formula	theory	remark	standard deviation over sites of the transition level (+1/-1, counting only the hydride at -1) [eV]
H interstitial defect in a low-density amorphous InGaZnO4 network (5.24 g cm⁻³)	HSE06 (relaxed in HSE06)	a learned potential made the glass; not checked against measurements; the RPA puts such levels lower in energy	0.19